Computed values

Compound & Case & Method & Remark & Smallest-magnitude ¹¹B A-tensor principal component [MHz] & Intermediate-magnitude principal value of the ¹¹B hyperfine tensor [MHz] & Largest-magnitude principal value of the ¹¹B hyperfine tensor [MHz] & Core-polarization contribution to the ¹¹B isotropic hyperfine coupling constant [MHz] \\
\hline
h-boron nitride & H interstitial complexed with a vacant N site, at the measured lattice, charge +1, spin 1/2, about Cs symmetry, nucleus: B with 3 N at 1.42 to 1.45 Å, 2.5 Å from the atom with the most spin & HSE06 & this charge is never the stable one; in a test radical the isotropic part was over 25% off the all-electron value & 22.3 & 22.8 & 27.3 & 0.33 \\